We ran PBEsol on rescaled r²SCAN geometries on a substrate-free layer, 0.93 nm thick, parallel to the (111) plane of NiSi₂ (Fm-3m) (slab of 9 atomic layers cleaved to leave Si 0.78 Å above the underlying Ni plane on each face) (remark: not checked against measurements) and found that its per-atom excess energy E_exc vs. bulk (0 K) is 0.212 eV per atom and its effective surface energy γ_eff at 0 K (excess energy per nominal area) is 1.21 J/m².